Calculated properties

| compound | space group | system | theory | remark | net spin moment of the cell [μB] | largest spin moment on one atom [μB] |
|---|---|---|---|---|---|---|
| W2Mo2SSe7 | P3m1, trigonal | vanadium incorporated on the tungsten sublattice (site 2 of 2), 1 in 6 | LDA | doubtful | 0.475 | 0.217 |